Computed values

vdW-DF2 gives Al$_2$Cu$_2$NiPt (P4mm, No. 99) a density of states within about 0.2 eV of the Fermi level of 0.466 states/eV per atom.
PET-OMAD-S (machine-learned potential) gives CaS$_3$Sn$_2$ (I4/mmm, No. 139) a bulk modulus of 58 GPa.
PET-MAD-S 1.6 (machine-learned potential) predicts that AgAuPtZn (P4mm, No. 99) has a shear modulus (Hill average) of 37.72 GPa, a Young's modulus (Hill average) of 102.8 GPa, an elastic constant C11 of 183.3 GPa, an elastic constant C12 of 88.09 GPa, an elastic constant C13 of 108.5 GPa and an elastic constant C33 of 145.9 GPa.
HSE06 hybrid DFT predicts that MgPtAs (F-43m) has an elastic constant C44 of 36.66 GPa, a Poisson's ratio (Hill average) of 0.370, a longitudinal speed of sound in a polycrystal of 4.176 km/s, a transverse speed of sound in a polycrystal of 1.897 km/s and an elastic Debye temperature of 240.9 K.
PET-MAD-S 1.6 (machine-learned potential) gives AlH$_6$Y (R-3m, No. 166) (remark: without LO-TO splitting) a highest zone-center phonon of 1752 cm⁻¹.
r²SCAN+rVV10+SOC gives PbSSeZn (P6$_3$mc, No. 186) (at 1 GPa) a volume of 24.7 Å³ per atom.
DFT (PBEsol) gives Al5PAs2Sb2 (R3m) an elastic constant C13 of 34.97 GPa, an elastic constant C33 of 129.1 GPa, an elastic constant C44 of 30.54 GPa, a Poisson's ratio (Hill average) of 0.271, a Vickers hardness (empirical estimate) of 5.297 GPa and a longitudinal speed of sound in a polycrystal of 5.453 km/s.
PET-MAD-S 1.6 (machine-learned potential) gives MoPt$_2$Ta$_5$ (P-4m2, No. 115) a formation energy of -0.35 eV per atom.
RPA@PBEsol predicts that Heusler Co$_2$MnTi (Fm-3m, No. 225) (remark: doubtful: it includes the strain energy of another functional's geometry) has a formation energy of -0.28 eV per atom.
GW (G0W0@HSE06) predicts that AgHg$_2$ScSe$_4$ (I-42m, No. 121) has a calculated band gap of 1.70 eV.
DFT (PBEsol) gives F$_6$HgLi$_2$Mg (R3, No. 146) (+3% uniaxial strain along [0001]) a calculated smallest direct gap of 3.048 eV.
DFT (PBEsol) predicts that RbKBaSrCl6 (R3) has a bulk modulus of 20 GPa.
HSE06 hybrid DFT predicts that Ag$_3$Au$_2$Ca (Imm2, No. 44) has a calculated band gap of 0.00 eV.
r2SCAN meta-GGA gives Pt$_3$Si$_3$Ti$_2$Zr (P3m1, No. 156) (+2% biaxial strain in the (0001) plane, other dimensions held) (remark: without LO-TO splitting) a highest zone-center phonon of 323 cm⁻¹.
DFT (PBEsol) gives CsRb3TeHI (Imm2) a formation energy of -0.94 eV per atom.
GAM gives B$_2$Ga$_2$Ta$_3$ (Immm, No. 71) a formation energy of -0.29 eV per atom.
OFR2 predicts that Hg$_2$Si$_2$Sr (I4/mmm, No. 139) has a density of states within about 0.2 eV of the Fermi level of 0.346 states/eV per atom.
DFT (PBEsol) gives C$_2$Ga$_2$Mo$_3$V (P3m1, No. 156) an elastic constant C33 of 320.3 GPa, an elastic constant C44 of 146.7 GPa, a Poisson's ratio (Hill average) of 0.266, a longitudinal speed of sound in a polycrystal of 6.465 km/s, a transverse speed of sound in a polycrystal of 3.649 km/s and an elastic Debye temperature of 518.9 K.
DFT-LDA gives CsO$_4$Rb$_2$Tc (I-4, No. 82) (remark: doubtful: it relaxed to a cell whose proportions differ from the given one's by over 8%) an electron effective mass of 1.29 electron masses.
DFT-LDA predicts that CsCl-type RuZr has a density of states within about 0.4 eV of the Fermi level of 0.392 states/eV per atom.
DFT (PBEsol) predicts that CoCrCu$_2$O$_4$ (C2/m, No. 12) has a magnetic moment of 0.00 μB per atom.
DFT (PBEsol) gives B$_2$InN$_2$P (I-4m2, No. 119) an elastic constant C44 of 127.9 GPa, a Poisson's ratio (Hill average) of 0.242, a Vickers hardness (empirical estimate) of 17.78 GPa, a longitudinal speed of sound in a polycrystal of 8.255 km/s, a transverse speed of sound in a polycrystal of 4.817 km/s and an elastic Debye temperature of 722.8 K.
PET-OMat-S (machine-learned potential) predicts that CoZr$_5$ (P4/mmm, No. 123) (on the lattice of Ti5Co) has a lowest optical phonon at the zone centre (negative if imaginary) of 86.55 cm⁻¹.
rMGGAC gives Be$_2$HgMgTe$_4$ (P3m1, No. 156) (on the lattice of CdHgBe2Te4) a calculated smallest direct gap of 1.945 eV.